Simulation summary

Crystal; Space group; Functional; Mean atomic volume [Å^3/atom]
Ti7N8; Fm-3m; DFT (r2SCAN); 9.9